First-principles data

PBE0-D3(BJ)//ωB97X-D3(BJ) run on the gas-phase dissociative electron attachment e⁻ + BMe(OMe) → BMe + OCH3⁻ (remark: not checked against measurements) finished: thermochemical threshold energy at 0 K = 3.43 eV
LAK on r²SCAN geometries run on amorphous mixed oxide of indium, gallium and zinc in the atomic proportions 5:1:6, In atom (bonded to 6 O at 2.08 to 2.33 Å) (the higher in coupling of 2 such), no defects, quench #3 (remark: such values missed their lab check, which had only other elements; a learned potential made the glass) finished: quadrupole coupling C_Q of ¹¹⁵In = 177 MHz
r²SCAN on a learned potential's geometries run on excess hydrogen atom in a-TaN, ensemble average over cells (remark: a learned potential made the glass) finished: mean hop length along the easiest endless path = 1.8 Å
r2SCAN meta-GGA run on cubic diamond (C), (C_i–C_i) defect complex, charge +1, C2h symmetry, local vibrational mode: the 2nd highest of 5 found about its light atoms, shared by the defect's C and C (remark: the defect has a further local mode, which wasn't calculated) finished: harmonic wavenumber = 1968 cm-1, harmonic wavenumber (¹³C in place of ¹²C at both of the defect's C) = 1925 cm-1
rev-vdW-DF2//r²SCAN+rVV10 run on bare W(110) slab, reaction MoCl5 → MoCl4* + Cl* at a full inhibitor layer of 1,3-dimethylimidazol-2-ylidene (bound by IMe → C5H7N2* + ½ H2; 3.4 per nm²), less one molecule per cell,, supercell area of 1.48 nm² (remark: not checked against measurements) finished: reaction energy (from the separated reactants to the adsorbed products) = -5.07 eV
transition-state theory on r²SCAN+rVV10 run on amorphous SiBCN with 8% H (modelled as Si28B24N54C8H10), reaction B-N + H2 → B-H + H-N of one molecule with one B-N bond, at one 1.4 Å bond picked as typical, with the attacked B bonded to 2 N and 1 C, and the leaving N to 1 H, 1 B and 1 Si at angles of 120° and 123° to the bond (remark: not checked against measurements; the glass is a bond-switching model; this glass's gap and easiest reactions may be those of defects; may be several orders of magnitude too high; the attacked bond doesn't fully break; no tunnelling or back reaction) finished: log10 of the rate constant in s⁻¹ (once the molecule is beside the bond, 25 °C) = -24.2, log10 of the rate per bond in s⁻¹ (in equilibrium with the gas at 1 bar, 25 °C) = -26.6
DFT-LDA run on Sc-substituted AlN in the layered hexagonal phase, kept flat, with Sc at 16.7% cation-site occupancy, pinned to the wurtzite polymorph's (0001) surface mesh, biaxial in-plane strain of +2%, cation disorder from a single Al40Sc8N48 SQS (remark: not checked against measurements) finished: energy relative to the wurtzite film = 153.2 meV per formula unit
ωB97M-V//ωB97X-D3(BJ) run on dissociative ionization of gaseous MoF(NH2) to MoF⁺ + NH2 + 2e⁻ by electron impact (remark: not checked against measurements) finished: thermochemical threshold energy at 0 K = 11.34 eV